DFT-r2SCAN run on triclinic CsN3O6 (P1, No. 1) finished: formation energy from the elements = -0.53 eV/atom
DFT-r2SCAN run on rhombohedral Sc2Mn3Ni intermetallic (R-3m, No. 166) finished: formation energy from the elements = -0.23 eV/atom
r²SCAN+rVV10 run on orthorhombic lanthanum gallium oxide (LaGa3O6) (Pna21, No. 33) finished: formation energy from the elements = -2.50 eV/atom
r²SCAN+rVV10 run on monoclinic HfInSbS5 (P21/m, No. 11) finished: formation energy from the elements = -1.01 eV/atom